Simulation summary

Within r2SCAN+rVV10, C17H23NO4 (#1) is found to have a Bader volume averaged over C sites of 8.6 Å3, a Bader volume averaged over H sites of 6.0 Å3, a Bader volume averaged over O sites of 14.1 Å3 and a Bader volume averaged over N sites of 11.0 Å3.

W5Sr3N12 (#230) was studied in r²SCAN, where its Bader volume averaged over Sr sites equals 16.1 Å3, its Bader volume averaged over W sites equals 11.2 Å3 and its Bader volume averaged over N sites equals 14.5 Å3.

Within r²SCAN, Zn3RhLa2Ge4 (#115) is found to have a Bader volume averaged over La sites of 22.3 Å3, a Bader volume averaged over Rh sites of 20.6 Å3, a Bader volume averaged over Zn sites of 15.2 Å3 and a Bader volume averaged over Ge sites of 20.7 Å3.

Within r2SCAN+rVV10, NH4ScF4 (Pnma) is found to have a Bader volume averaged over N sites of 15.6 Å3, a Bader volume averaged over H sites of 2.5 Å3, a Bader volume averaged over Sc sites of 8.1 Å3 and a Bader volume averaged over F sites of 16.3 Å3.

Within r2SCAN+rVV10, Sn2P2O7 (#15) is found to have a Bader volume averaged over Sn sites of 22.8 Å3, a Bader volume averaged over P sites of 2.8 Å3 and a Bader volume averaged over O sites of 16.0 Å3.

rhombohedral Bi2Te3 (R-3m) was studied in r2SCAN+rVV10, where its Bader volume averaged over Bi sites equals 27.2 Å3 and its Bader volume averaged over Te sites equals 40.3 Å3.

Ag5Au5Sn2 (C2/m) was studied in r²SCAN, where its Bader volume averaged over Ag sites equals 16.6 Å3, its Bader volume averaged over Au sites equals 20.2 Å3 and its Bader volume averaged over Sn sites equals 18.2 Å3.

Within r²SCAN, Sn4Pd3Ca2 (#64) is found to have a Bader volume averaged over Ca sites of 14.5 Å3, a Bader volume averaged over Pd sites of 22.5 Å3 and a Bader volume averaged over Sn sites of 25.2 Å3.

Ba7Cl2F12 (#174) was studied in r²SCAN, where its Bader volume averaged over Ba sites equals 23.5 Å3, its Bader volume averaged over Cl sites equals 31.2 Å3 and its Bader volume averaged over F sites equals 15.1 Å3.

CsCN7 (#19) was studied in r²SCAN, where its Bader volume averaged over Cs sites equals 37.5 Å3, its Bader volume averaged over C sites equals 5.6 Å3 and its Bader volume averaged over N sites equals 14.6 Å3.

CrTlAsO6 (#5) was studied in r²SCAN, where its Bader volume averaged over Tl sites equals 15.5 Å3, its Bader volume averaged over Cr sites equals 6.7 Å3, its Bader volume averaged over As sites equals 5.8 Å3 and its Bader volume averaged over O sites equals 12.0 Å3.

BiScO3 (R-3) was studied in r²SCAN, where its Bader volume averaged over Bi sites equals 18.1 Å3, its Bader volume averaged over Sc sites equals 8.8 Å3 and its Bader volume averaged over O sites equals 14.0 Å3.

Mg4La5Ca (#123) was studied in r²SCAN, where its Bader volume averaged over Ca sites equals 23.4 Å3, its Bader volume averaged over La sites equals 36.7 Å3 and its Bader volume averaged over Mg sites equals 31.0 Å3.

La10Tc2Br15 (P-1) was studied in r2SCAN+rVV10, where its Bader volume averaged over La sites equals 24.3 Å3, its Bader volume averaged over Tc sites equals 33.4 Å3 and its Bader volume averaged over Br sites equals 41.2 Å3.

CsK2PuCl6 (R3) was studied in r2SCAN+U, where its Bader volume averaged over Cs sites equals 39.8 Å3, its Bader volume averaged over K sites equals 22.1 Å3, its Bader volume averaged over Pu sites equals 20.9 Å3 and its Bader volume averaged over Cl sites equals 37.9 Å3.

Within r2SCAN+U, CrLa2CaO6 (#2) is found to have a Bader volume averaged over Ca sites of 10.5 Å3, a Bader volume averaged over La sites of 18.6 Å3, a Bader volume averaged over Cr sites of 6.7 Å3 and a Bader volume averaged over O sites of 12.9 Å3.

HgPbK2I6 (#1) was studied in r2SCAN+rVV10, where its Bader volume averaged over K sites equals 23.8 Å3, its Bader volume averaged over Pb sites equals 27.5 Å3, its Bader volume averaged over Hg sites equals 26.1 Å3 and its Bader volume averaged over I sites equals 53.6 Å3.

Mn2WTi3 (#123) was studied in r²SCAN, where its Bader volume averaged over Ti sites equals 11.1 Å3, its Bader volume averaged over W sites equals 23.1 Å3 and its Bader volume averaged over Mn sites equals 18.1 Å3.

Within r²SCAN, CuPd5As (#123) is found to have a Bader volume averaged over Pd sites of 16.2 Å3, a Bader volume averaged over Cu sites of 11.7 Å3 and a Bader volume averaged over As sites of 13.8 Å3.

Within r²SCAN, La3IrSn2 (Pnma) is found to have a Bader volume averaged over La sites of 25.7 Å3, a Bader volume averaged over Ir sites of 28.5 Å3 and a Bader volume averaged over Sn sites of 37.6 Å3.

ScPdCu (I4mm) was studied in r²SCAN, where its Bader volume averaged over Sc sites equals 10.4 Å3, its Bader volume averaged over Pd sites equals 21.0 Å3 and its Bader volume averaged over Cu sites equals 16.1 Å3.

Within r²SCAN, AgNi3La4 (#25) is found to have a Bader volume averaged over La sites of 24.7 Å3, a Bader volume averaged over Ni sites of 22.5 Å3 and a Bader volume averaged over Ag sites of 27.6 Å3.

Within r²SCAN, Pt9MoMg2 (#123) is found to have a Bader volume averaged over Mg sites of 5.0 Å3, a Bader volume averaged over Mo sites of 12.0 Å3 and a Bader volume averaged over Pt sites of 17.8 Å3.

Within r²SCAN, AlNiCoZr (#216) is found to have a Bader volume averaged over Zr sites of 12.9 Å3, a Bader volume averaged over Co sites of 17.1 Å3, a Bader volume averaged over Ni sites of 17.3 Å3 and a Bader volume averaged over Al sites of 9.5 Å3.